DFT results

The band of the Si-O stretch of OH bonded to In and Si (one mode per cell) at the reacting site after the step O-SiMe3* + InMe3 → O-InMe2* + SiMe4 (earlier: SiMe3(NMe2) binds at O-H and loses NMe2 as HNMe2) on α-cristobalite SiO2(101) with 4.9 single silanols per nm² (1.6 nm² cell) was studied in rev-vdW-DF2 (remark: the product may have lower forms), where its average interatomic distance in the bonds that stretch equals 1.672 Å.